Computed values

Sr$_{2}$GeSe$_{2}$S$_{2}$ (#40), temperature: 300, mass of: S, mass: 79.0
functional: Boltzmann equation in r²SCAN, with S's mass set to 79
κ$_{l}$,avg (300 K, BTE, r2SCAN, mass of one element modified): 0.86 W/m·K
lattice thermal conductivity along the most conductive direction at 300 K (BTE, r2SCAN, atomic mass of one element changed): 0.88 W/m·K
smallest principal component of the lattice thermal conductivity tensor at 300 K from the Boltzmann transport equation with r²SCAN and a modified mass for one element: 0.84 W/m·K
κ$_{lat}$ anisotropy ratio (max/min) at 300 K from the r2SCAN phonon BTE with mass substitution on a single element: 1.05
r2SCAN BTE isotope-pure κ$_{ph}$ at T = 300 K, averaged over directions, with one element assigned a different mass: 0.88 W/m·K
r²SCAN BTE mode-averaged phonon linewidth normalized by frequency at 300 K with mass substitution on one element: 2.64 %

Cu2CdSiS4 (Pmn21), temperature: 300, mass of: Cd, mass: 55.9
functional: Boltzmann equation in r²SCAN, with Cd's mass set to 55.9
κ$_{l}$,avg (300 K, BTE, r2SCAN, mass of one element modified): 3.93 W/m·K
lattice thermal conductivity along the most conductive direction at 300 K (BTE, r2SCAN, atomic mass of one element changed): 4.36 W/m·K
smallest principal component of the lattice thermal conductivity tensor at 300 K from the Boltzmann transport equation with r²SCAN and a modified mass for one element: 3.41 W/m·K
κ$_{lat}$ anisotropy ratio (max/min) at 300 K from the r2SCAN phonon BTE with mass substitution on a single element: 1.28
r2SCAN BTE isotope-pure κ$_{ph}$ at T = 300 K, averaged over directions, with one element assigned a different mass: 3.95 W/m·K
r²SCAN BTE mode-averaged phonon linewidth normalized by frequency at 300 K with mass substitution on one element: 2.92 %

MgBe$_{2}$Se$_{3}$ (#9), temperature: 300, mass of: Mg, mass: 65.4
functional: Boltzmann equation in r²SCAN, with Mg's mass set to 65.4
κ$_{l}$,avg (300 K, BTE, r2SCAN, mass of one element modified): 12.67 W/m·K
lattice thermal conductivity along the most conductive direction at 300 K (BTE, r2SCAN, atomic mass of one element changed): 13.06 W/m·K
smallest principal component of the lattice thermal conductivity tensor at 300 K from the Boltzmann transport equation with r²SCAN and a modified mass for one element: 12.40 W/m·K
κ$_{lat}$ anisotropy ratio (max/min) at 300 K from the r2SCAN phonon BTE with mass substitution on a single element: 1.05
r2SCAN BTE isotope-pure κ$_{ph}$ at T = 300 K, averaged over directions, with one element assigned a different mass: 13.54 W/m·K
r²SCAN BTE mode-averaged phonon linewidth normalized by frequency at 300 K with mass substitution on one element: 0.68 %

CaPbTe$_{2}$ (#166), temperature: 300, mass of: Ca, mass: 207.2
functional: Boltzmann equation in r²SCAN, with Ca's mass set to 207.2
κ$_{l}$,avg (300 K, BTE, r2SCAN, mass of one element modified): 1.77 W/m·K
lattice thermal conductivity along the most conductive direction at 300 K (BTE, r2SCAN, atomic mass of one element changed): 1.85 W/m·K
smallest principal component of the lattice thermal conductivity tensor at 300 K from the Boltzmann transport equation with r²SCAN and a modified mass for one element: 1.73 W/m·K
κ$_{lat}$ anisotropy ratio (max/min) at 300 K from the r2SCAN phonon BTE with mass substitution on a single element: 1.07
r2SCAN BTE isotope-pure κ$_{ph}$ at T = 300 K, averaged over directions, with one element assigned a different mass: 1.78 W/m·K
r²SCAN BTE mode-averaged phonon linewidth normalized by frequency at 300 K with mass substitution on one element: 3.32 %

Ag$_{3}$Hg$_{2}$In$_{3}$Te$_{8}$ (#81), temperature: 300, grain: 20, mass of: Hg, mass: 112.4
functional: Boltzmann equation in r²SCAN+rVV10, with Hg's mass set to 112.4
κ$_{l}$,avg (300 K, BTE, r2SCAN, mass of one element modified): 0.90 W/m·K
lattice thermal conductivity along the most conductive direction at 300 K (BTE, r2SCAN, atomic mass of one element changed): 0.91 W/m·K
smallest principal component of the lattice thermal conductivity tensor at 300 K from the Boltzmann transport equation with r²SCAN and a modified mass for one element: 0.87 W/m·K
κ$_{lat}$ anisotropy ratio (max/min) at 300 K from the r2SCAN phonon BTE with mass substitution on a single element: 1.04
r2SCAN BTE isotope-pure κ$_{ph}$ at T = 300 K, averaged over directions, with one element assigned a different mass: 0.90 W/m·K
r²SCAN BTE mode-averaged phonon linewidth normalized by frequency at 300 K with mass substitution on one element: 6.02 %

Ba$_{3}$Cr$_{2}$Se$_{6}$ (#167), temperature: 300, mass of: Ba, mass: 226.0
functional: Boltzmann equation in r²SCAN, with Ba's mass set to 226
remark: without scattering by spins
κ$_{l}$,avg (300 K, BTE, r2SCAN, mass of one element modified): 1.12 W/m·K
lattice thermal conductivity along the most conductive direction at 300 K (BTE, r2SCAN, atomic mass of one element changed): 1.40 W/m·K
smallest principal component of the lattice thermal conductivity tensor at 300 K from the Boltzmann transport equation with r²SCAN and a modified mass for one element: 0.98 W/m·K
κ$_{lat}$ anisotropy ratio (max/min) at 300 K from the r2SCAN phonon BTE with mass substitution on a single element: 1.43
r2SCAN BTE isotope-pure κ$_{ph}$ at T = 300 K, averaged over directions, with one element assigned a different mass: 1.13 W/m·K
r2SCAN phonon thermal conductivity in the a direction at 300 K from Boltzmann transport theory with one element's mass artificially altered: 0.98 W/m·K

CdBe$_{4}$Te$_{5}$ (#119), temperature: 300, mass of: Cd, mass: 9.0
functional: Boltzmann equation in r²SCAN+rVV10, with Cd's mass set to 9
κ$_{l}$,avg (300 K, BTE, r2SCAN, mass of one element modified): 21.62 W/m·K
lattice thermal conductivity along the most conductive direction at 300 K (BTE, r2SCAN, atomic mass of one element changed): 26.37 W/m·K
smallest principal component of the lattice thermal conductivity tensor at 300 K from the Boltzmann transport equation with r²SCAN and a modified mass for one element: 12.10 W/m·K
κ$_{lat}$ anisotropy ratio (max/min) at 300 K from the r2SCAN phonon BTE with mass substitution on a single element: 2.18
r2SCAN BTE isotope-pure κ$_{ph}$ at T = 300 K, averaged over directions, with one element assigned a different mass: 26.23 W/m·K
r²SCAN BTE mode-averaged phonon linewidth normalized by frequency at 300 K with mass substitution on one element: 0.53 %

Ba$_{3}$In$_{2}$O$_{6}$ (#139), temperature: 300, grain: 20, mass of: In, mass: 45.0
functional: Boltzmann equation in r²SCAN, with In's mass set to 45
κ$_{l}$,avg (300 K, BTE, r2SCAN, mass of one element modified): 2.74 W/m·K
lattice thermal conductivity along the most conductive direction at 300 K (BTE, r2SCAN, atomic mass of one element changed): 3.23 W/m·K
smallest principal component of the lattice thermal conductivity tensor at 300 K from the Boltzmann transport equation with r²SCAN and a modified mass for one element: 1.76 W/m·K
κ$_{lat}$ anisotropy ratio (max/min) at 300 K from the r2SCAN phonon BTE with mass substitution on a single element: 1.83
r2SCAN BTE isotope-pure κ$_{ph}$ at T = 300 K, averaged over directions, with one element assigned a different mass: 2.75 W/m·K
r²SCAN BTE mode-averaged phonon linewidth normalized by frequency at 300 K with mass substitution on one element: 5.27 %